First-principles data

Calculations on a Si dangling bond (backed by three Si) near the interface of HfSiO4 on Si(001) (0.6 Å into the Si from interface 1, the upper (001) face of Si against HfSiO4, total charge +1, reaction: Si-H + H in a bond of the channel → bare Si + H2) with HISS (remark: one path at one site in one model; the H2 is bound to the site; the reactants have a lower arrangement; the same calculation in HSE06 missed its lab check) yield an energy of the reaction's starting structure, taking an isolated uncharged dangling bond plus free H₂ plus a hole at the silicon valence-band top as zero of -0.70 eV.